Compound  Space group  System  Theory  Remark  Result
3C-SiC  F-43m  Zn on Si's site, 3C polytype, charge -1, spin 1/2, about C3v symmetry, nucleus: Si with 4 C at 1.86 to 1.90 Å, 1.86 Å from the atom with the most spin, mean of 3 alike  DD-PBE0 on HSE06 geometries  -  spin density integrated over the atom's Voronoi cell 0.005 electrons
HfZrO4  Pc  Si on Hf's site next to interstitial O, polar orthorhombic phase, Hf and Zr in alternate (001) planes, charge -1, spin 1/2, about C1 symmetry, nucleus: Si with 6 O at 1.74 to 2.01 Å, part of the defect, 1.75 Å from the atom with the most spin  PBEsol on HSE06 geometries  this charge is never the stable one  spin density integrated over the atom's Voronoi cell 0.000 electrons
monoclinic hafnia  -  Ca on the Hf site complexed with W on the Hf site, charge -2, spin 1, about C1 symmetry, nucleus: Hf with 7 O at 2.04 to 2.24 Å, 3.4 Å from the atom with the most spin  PBEsol on HSE06 geometries  -  spin density integrated over the atom's Voronoi cell 0.012 electrons
zinc-blende GaAs  F-43m  Pt on Ga's site, charge 0, spin 3/2, about Td symmetry, nucleus: Ga with 4 As at 2.45 Å, 6.94 Å from the atom with the most spin, mean of 12 alike  DD-PBE0 on HSE06 geometries  the ground state is unsure  spin density integrated over the atom's Voronoi cell 0.000 electrons
diamond cubic silicon  -  substitutional Te atom complexed with a substitutional Te atom, charge +1, spin 1/2, about C3v symmetry, nucleus: Si with 3 Si at 2.33 to 2.35 Å and 1 Te at 2.57 Å, 4.88 Å from the atom with the most spin, mean of 3 alike  r2SCAN on HSE06 geometries  probably depends on the cell's size  spin density integrated over the atom's Voronoi cell 0.012 electrons
zinc-blende SiGe  F-43m  Fe on Si's site, an ordered alloy, charge -2, spin 2, about Td symmetry, nucleus: Fe with 4 Ge at 2.43 Å, part of the defect and with the most spin  r2SCAN on HSE06 geometries  -  spin density integrated over the atom's Voronoi cell 3.710 electrons
cubic gallium phosphide  -  Au on the Ga site, charge -1, spin 1/2, about Cs symmetry, nucleus: P with 4 Ga at 2.36 to 2.38 Å, 3.85 Å from the atom with the most spin, mean of 2 alike  DD-PBE0 on HSE06 geometries  -  spin density integrated over the atom's Voronoi cell 0.033 electrons
monoclinic zirconium dioxide  P2_1/c, No. 14  Mn on the Zr site, charge -1, spin 2, about C1 symmetry, nucleus: Mn with 6 O at 1.89 to 2.28 Å, part of the defect and with the most spin  PBEsol on HSE06 geometries  -  spin density integrated over the atom's Voronoi cell 3.671 electrons
wurtzite aluminum nitride  -  Be on the Al site complexed with Si on the Al site, charge +1, spin 1/2, about Cs symmetry, nucleus: Si with 4 N at 1.77 to 1.78 Å, part of the defect, 4.97 Å from the atom with the most spin  DD-PBE0 on HSE06 geometries  -  spin density integrated over the atom's Voronoi cell 0.001 electrons
rutile SnO2  P42/mnm  Ga on Sn's site next to In on Sn's site, charge -1, spin 1/2, about Cs symmetry, nucleus: Sn with 6 O at 2.04 to 2.07 Å, 4.78 Å from the atom with the most spin  DFT-HSE06  -  spin density integrated over the atom's Voronoi cell 0.000 electrons
Si2N2O  Cmc21  Bi on Si's site, charge -2, spin 1/2, about C1 symmetry, nucleus: Bi with 1 O at 2.08 Å and 1 N at 2.24 Å, part of the defect and with the most spin  DD-PBE0 on HSE06 geometries  this charge is never the stable one  spin density integrated over the atom's Voronoi cell 0.551 electrons
A-lanthana  -  N on the O site complexed with Sr on the La site, charge +3, spin 1/2, on the O site with 4 La at a mean 2.39 Å, about C1 symmetry, nucleus: Sr with 7 O at 2.42 to 2.86 Å and 1 N at 2.66 Å, part of the defect, 2.66 Å from the atom with the most spin  DFT-HSE06  -  spin density integrated over the atom's Voronoi cell 0.000 electrons; spin-up minus spin-down s occupation in the atom's PAW sphere 0.003 electrons; d-orbital spin population in the atom's PAW sphere -0.004 electrons; f-electron spin density integrated over the atomic PAW sphere 0.001 electrons
diamond-cubic germanium  -  C–vacancy pair, at the measured lattice, charge -2, spin 1, about Cs symmetry, nucleus: Ge with 4 Ge at 2.46 to 2.49 Å, 7.11 Å from the atom with the most spin, mean of 2 alike  r2SCAN on HSE06 geometries  -  spin density integrated over the atom's Voronoi cell 0.038 electrons